Computed values

Calculations on Pb2SiGeO8 [Pm] with PW91 (remark: doubtful: it includes the strain energy of another functional's geometry) yield a ΔE_f of -1.31 eV atom⁻¹.
Calculations on Cd2P3Cl [C2/c] with r²SCAN+rVV10 (remark: doubtful: it includes the strain energy of another functional's geometry) yield a ΔE_f of -0.48 eV atom⁻¹.
Calculations on spinel Ge₃N₄ with rSCAN (remark: doubtful: it includes the strain energy of another functional's geometry) yield a ΔE_f of -0.07 eV atom⁻¹. When Ge3N4 (phase not stated) is measured, the formation enthalpy is -15.1 kcal/mol (298 K).
Calculations on SnPtS₂Se₂ [No. 12] with DFT-PBE (remark: doubtful: it includes the strain energy of another functional's geometry) yield a ΔE_f of -0.32 eV atom⁻¹.
With optB88-vdW, we obtain for Y₄SbAsS₃ [No. 187] a ΔE_f of -1.76 eV atom⁻¹.
Calculations on ordered Hf₀.₅Ti₀.₅Se₂ [No. 164] with LAK (remark: doubtful: it includes the strain energy of another functional's geometry) yield a ΔE_f of -1.31 eV atom⁻¹.
With PBEsol+D3, we obtain for α-quartz SiO2 [P3221] (remark: doubtful: it includes the strain energy of another functional's geometry) a ΔE_f of -2.80 eV atom⁻¹. In experiments on it, the formation enthalpy is -911 kJ/mol, or -3.15 eV/atom (α-quartz, 298 K).
With DFT-PBEsol, we obtain for ordered Co₃NiSi₀.₅Ge₁.₅ [No. 6] a ΔE_f of -0.32 eV atom⁻¹.
Calculations on Sc2Hf5ZrN2 [Amm2] with PET-OMat-S (machine-learned potential) yield a ΔE_f of -0.72 eV atom⁻¹.
With DFT-PBE, we obtain for ordered GaSb₀.₇₅As₀.₂₅ [No. 215] a ΔE_f of -0.19 eV atom⁻¹.
With DFT-PBEsol, we obtain for YScTa₂O₈ [No. 3] a ΔE_f of -3.30 eV atom⁻¹.
With DFT-r2SCAN, we obtain for Mg₃P₂ [No. 164] (remark: doubtful: it includes the strain energy of another functional's geometry) a ΔE_f of -0.78 eV atom⁻¹. Measurements on Mg3P2 (Ia-3) find a formation enthalpy of -464.6 kJ/mol (298 K, relative to white phosphorus).